Calculated properties

When Be-site Fe in zinc-blende beryllium telluride (substituted fraction x = 1/16) is calculated with GGA-PBEsol, the substitution energy E$_{sub}$ is 1.87 eV. When neutral interstitial Si in Ge$_{10}$SiC in No. 8 (36-site supercell, all Δμ = 0 relative to the elemental phases) is calculated with r²SCAN, the E$_{form}$ is 0.88 eV. When the (100) surface plane of IrAsTe in No. 31 (9.8-Å-thick slab) is calculated with DFT-LDA, the WF is 5.16 eV. We ran GGA-PBEsol on the neutral Cd vacancy (site 5 of 5) in MgCd$_5$Se$_2$Te$_4$ in No. 156 (36-site supercell, all Δμ = 0 relative to the elemental phases) and found that its E$_{form}$ is 3.16 eV. We ran HISS on MnPd$_4$Zn$_3$ in No. 47 and found that its calculated E$_g$ is 0.00 eV. When S-site P (site 2 of 2) in Pt$_3$S$_2$Se$_2$Te$_2$ in No. 156 (substituted fraction x = 1/8) is calculated with OFR2, the N(E) within ~0.4 eV of E$_F$ is 0.285 states/eV per atom. When CaCdZnNAs in No. 11 is calculated with WC (remark: doubtful: it includes the strain energy of another functional's geometry), the ΔE$_f$ is -0.53 eV/atom. We ran r2SCAN+D3(BJ) on PtTeS$_4$ in No. 2 and found that its bulk modulus B is 33 GPa. When a neutral In vacancy (6-fold site) in Pd2CuIn4 in R-3m (28-atom cell, from the pure elements) is calculated with optPBE-vdW (remark: doubtful: it includes the strain energy of another functional's geometry), the E$_{form}$ is 1.64 eV. When a two-dimensional structure of TlOCl (thallium(III) oxychloride) in No. 59 (2L) is calculated with HSE06+D3, the average nearest-neighbor distance is 2.327 Å, the z$_{max}$ − z$_{min}$ of the atomic positions is 14.21 Å and the mean interlayer distance is 8.407 Å. We ran DFT-LDA on Mg$_2$Sc$_2$Co in No. 139 (remark: doubtful: it includes the strain energy of another functional's geometry) and found that its ΔE$_f$ is -0.17 eV/atom. We ran r2SCAN+SOC on Cl-site S in Sr$_2$CuO$_2$Cl$_2$ (SCOC) in No. 139 (substituted fraction x = 1/10) and found that its N(E) within ~0.4 eV of E$_F$ is 0.155 states/eV per atom. We ran r²SCAN on ZrTa$_6$W in No. 200 and found that its mean atomic volume is 18.6 Å3/atom. When the (001) surface plane of CoSe$_2$ (cobalt diselenide) in No. 227 (4.8-Å-thick slab) is calculated with r²SCAN, the WF is 5.06 eV. We ran GGA-PBEsol on the (100) surface of Hf2IrSi2 in Immm (5.6 Å film) and found that its N(E) within ~0.2 eV of E$_F$ is 0.634 states/eV per atom. We ran HISS+SOC on the (11$\bar{2}$0) surface plane of SrMgPdAg in No. 160 (11.5-Å-thick slab) and found that its N(E) within ~0.2 eV of E$_F$ is 0.399 states/eV per atom. We ran GGA-PBEsol on Pd$_2$Zn$_5$ in No. 127 and found that its N(E) within ~0.4 eV of E$_F$ is 0.351 states/eV per atom, its Voigt–Reuss–Hill shear modulus is 39.42 GPa, its isotropic Young's modulus in the Voigt–Reuss–Hill (VRH) scheme is 107.0 GPa, its elastic modulus C$_{11}$ is 191.4 GPa, its elastic modulus C$_{12}$ is 96.26 GPa and its elastic modulus C$_{13}$ is 78.97 GPa. When Nb-site Sc (3-fold site) in hexagonal perovskite Ba$_5$Nb$_4$O$_{15}$ (substituted fraction x = 1/4) is calculated with LDA+U, the net μ$_{spin}$ per cell is 2 μB and the maximum spin magnetic moment on a single atom is 0.636 μB. When the neutral Se vacancy (site 2 of 3) in Sc$_5$TeSe$_5$ in No. 2 (33-site supercell, all Δμ = 0 relative to the elemental phases) is calculated with HSE (remark: doubtful: it includes the strain energy of another functional's geometry), the E$_{form}$ is 4.13 eV. When the (010) surface of RhBi2 in P-1 (12.8 Å film) is calculated with r²SCAN, the average nearest-neighbor distance is 2.709 Å, the film thickness (nucleus to nucleus) is 12.65 Å and the minimum interatomic distance is 2.620 Å. We ran DFT-LDA on the (11$\bar{2}$0) surface plane of NaCrSe$_2$ in No. 160 (7.4-Å-thick slab) and found that its maximum spin magnetic moment on a single atom is 3.425 μB. We ran GGA-PBEsol on neutral interstitial Ni in half-Heusler GdNiBi (24-site supercell, all Δμ = 0 relative to the elemental phases) and found that its E$_{form}$ is 1.30 eV. We ran GGA-PBEsol on MgPtIn$_4$ in No. 140 and found that its N(E) within ~0.4 eV of E$_F$ is 0.382 states/eV per atom. We ran r²SCAN on the (11-20) surface of TaNbW4 in P-3m1 (4.5 Å film) and found that its calculated E$_g$ is 0.00 eV.